r2SCAN on HSE06 geometries gives a substitutional scandium impurity at the hafnium site complexed with a substitutional tantalum impurity at the hafnium site (Sc$_{Hf}$–Ta$_{Hf}$) in polar orthorhombic hafnia (Pca2$_{1}$) (charge +1, spin 1/2, about C1 symmetry, nucleus: O with 2 Hf at 2.02 to 2.12 Å and 1 Sc at 2.14 Å, 2.67 Å from the atom with the most spin) (remark: the electron may be partly the host's own) an atomic spin population (Voronoi partitioning) of 0.070 electrons.
PBEsol on HSE06 geometries gives P on C's site next to P on Si's site in 4H-SiC (P63mc) (4H polytype, charge +1, spin 1/2, on the hexagonal site of C and the quasi-cubic site of Si, about Cs symmetry, nucleus: P with 3 Si at 2.15 to 2.17 Å and 1 P at 2.20 Å, part of the defect, 2.2 Å from the atom with the most spin) (remark: this charge is never the stable one) an atomic spin population (Voronoi partitioning) of 0.074 electrons.
PBEsol on HSE06 geometries gives La on Zr's site next to interstitial H in HfZrO4 (Pc) (polar orthorhombic phase, Hf and Zr in alternate (001) planes, charge +1, spin 1/2, about C1 symmetry, nucleus: La with 8 O at 2.30 to 2.91 Å and 1 H at 2.92 Å, part of the defect, 2.31 Å from the atom with the most spin) (remark: a lower, rearranged state exists) an atomic spin population (Voronoi partitioning) of 0.036 electrons.
DD-PBE0 on HSE06 geometries gives Pt on Ga's site in zinc-blende GaAs (F-43m) (charge 0, spin 3/2, about Td symmetry, nucleus: Pt with 4 As at 2.44 Å, part of the defect and with the most spin) (remark: the ground state is unsure) an atomic spin population (Voronoi partitioning) of 0.896 electrons.
DD-PBE0 on HSE06 geometries gives As on N's site next to Cd on Ga's site in wurtzite GaN (P63mc) (charge 0, spin 1/2, about Cs symmetry, nucleus: Cd with 3 N at 2.12 to 2.13 Å and 1 As at 2.47 Å, part of the defect, 2.47 Å from the atom with the most spin) an atomic spin population (Voronoi partitioning) of 0.099 electrons.
r2SCAN on HSE06 geometries gives a substitutional phosphorus impurity at the germanium site complexed with interstitial oxygen (P$_{Ge}$–O$_{i}$) in zincblende SiGe (an ordered alloy, charge 0, spin 1/2, about Cs symmetry, nucleus: Si with 4 Ge at 2.40 to 2.41 Å, 5.94 Å from the atom with the most spin, mean of 2 alike) (remark: this charge is never the stable one; probably depends on the cell's size; sensitive to the k-mesh) an atomic spin population (Voronoi partitioning) of 0.016 electrons.
HSE06 gives the bismuth–vacancy pair (E center) (Bi$_{Ge}$–V$_{Ge}$) in germanium (at the measured lattice, charge 0, spin 1/2, about Cs symmetry, nucleus: Ge with 4 Ge at 2.45 to 2.48 Å, 2.48 Å from the atom with the most spin, mean of 2 alike) (remark: probably depends on the cell's size; sensitive to the k-mesh) an atomic spin population (Voronoi partitioning) of 0.046 electrons, a s-projected spin magnetization within the atom's PAW sphere of 0.002 electrons, an atomic p spin population ρ$_{p}$ (PAW sphere) of 0.023 electrons and a d contribution to the site's PAW-sphere spin magnetisation of 0.002 electrons.
HSE06 gives a substitutional scandium impurity at the tin site (Sc$_{Sn}$) in rutile stannic oxide (P4$_{2}$/mnm) (charge +1, spin 1, about C2v symmetry, nucleus: Sc with 6 O at 2.01 to 2.27 Å, part of the defect, 2.27 Å from the atom with the most spin) an atomic spin population (Voronoi partitioning) of -0.018 electrons, a s-projected spin magnetization within the atom's PAW sphere of -0.002 electrons, an atomic p spin population ρ$_{p}$ (PAW sphere) of -0.004 electrons and a d contribution to the site's PAW-sphere spin magnetisation of -0.017 electrons.
r2SCAN on HSE06 geometries predicts that a substitutional aluminum impurity at the silicon site complexed with a substitutional fluorine impurity at the oxygen site (Al$_{Si}$–F$_{O}$) in zircon-type hafnium orthosilicate (charge -1, spin 1/2, about Cs symmetry, nucleus: F with 1 Al at 1.74 Å and 2 Hf at 2.23 to 2.35 Å, part of the defect, 2.23 Å from the atom with the most spin) (remark: this charge is never the stable one) has an atomic spin population (Voronoi partitioning) of 0.038 electrons.
r2SCAN on HSE06 geometries predicts that a substitutional tantalum impurity at the zirconium site (Ta$_{Zr}$) in monoclinic zirconium dioxide (charge 0, spin 1/2, about C1 symmetry, nucleus: Zr with 7 O at 2.05 to 2.28 Å, 3.44 Å from the atom with the most spin) has an atomic spin population (Voronoi partitioning) of 0.017 electrons.
r2SCAN on HSE06 geometries gives a substitutional gold dopant complexed with a substitutional sulfur dopant (Au$_{Si}$–S$_{Si}$) in silicon (charge 0, spin 1/2, about Cs symmetry, nucleus: Si with 3 Si at 2.32 to 2.36 Å and 1 Au at 2.38 Å, 2.38 Å from the atom with the most spin, mean of 2 alike) an atomic spin population (Voronoi partitioning) of 0.181 electrons.